First-principles data

Within HSE06, ordered In1.75Ga0.25O3 (space group C2/c) is found to have a computed least direct gap of 2.69 eV and a computed band gap with spin-orbit coupling of 2.66 eV.

TmGaS3 (space group P21/m) was studied in HSE06+D3 (remark: 4f levels left out), where its computed least direct gap equals 2.84 eV.

Experimentally, CaZrO3 (Pnma) has a density of 4.621 g/cm³ (perovskite type, X-ray cell volume). Within r2SCAN0, orthorhombic CaZrO3 (space group Pnma) is found to have a computed least direct gap of 6.85 eV, a density of 4.68 g/cm³ and an energy above competing phases of -21 meV/atom.

NaBa3TaO6 (space group R-3c) was studied in HSE06, where its computed least direct gap equals 4.96 eV, its computed band gap with spin-orbit coupling equals 4.95 eV, its density equals 6.49 g/cm³ and its energy above competing phases equals -64 meV/atom.

CdMnI4 (space group C2/m) was studied in r2SCAN+U+rVV10, where its computed least direct gap equals 2.67 eV and its computed band gap with spin-orbit coupling equals 2.23 eV.

Within r2SCAN+rVV10, InGaSeS (space group R3m) is found to have a computed least direct gap of 1.25 eV.

Within HSE06, LaY7O12 (space group C2/c) is found to have a computed least direct gap of 5.64 eV.

Sr3Zr2O7 (space group Ccce) was studied in HSE06, where its computed least direct gap equals 5.48 eV.

Hg3BeS4 (space group Pmn21) was studied in HSE06, where its computed least direct gap equals 1.42 eV.

Within HSE06, Sr4CoTaO8 (space group Cmmm) is found to have a computed least direct gap of 3.85 eV.

Within HSE06, SrMn2P2 (space group I4/mmm) is found to have a computed least direct gap of 1.31 eV.

In the lab, Na2UO4 (orthorhombic, Fmmm) shows a density of 5.51 g/cm³. alpha-Na2UO4 was studied in HSE06, where its computed least direct gap equals 3.94 eV, its computed band gap with spin-orbit coupling equals 3.60 eV, its density equals 5.91 g/cm³ and its energy above competing phases equals -23 meV/atom.

Experimentally, BaTiO3 (P4mm) has a band gap of 3.2 eV (undoped). Experimentally, BaTiO3 (perovskite, P4mm) has a density of 6 g/cm³ (approximate). Experimentally, BaTiO3 (tetragonal, P4mm) has a smallest direct gap of 3.05 eV (single crystal, 298 K, from k^2 extrapolation, optical absorption edge). rhombohedral perovskite BaTiO3 was studied in HSEsol, where its computed least direct gap equals 4.15 eV, its computed band gap with spin-orbit coupling equals 3.85 eV, its density equals 6.20 g/cm³ and its energy above competing phases equals -41 meV/atom.

α-GeTe (space group R3m) was studied in HSE06, where its computed least direct gap equals 0.97 eV.

K3AsS3 (space group P213) was studied in HSE06, where its computed least direct gap equals 3.59 eV and its computed band gap with spin-orbit coupling equals 3.55 eV.

Within HSE06, TlTi2(PO4)3 (space group R-3c) is found to have a computed least direct gap of 4.14 eV, a computed band gap with spin-orbit coupling of 4.11 eV, a density of 4.10 g/cm³ and an energy above competing phases of -20 meV/atom.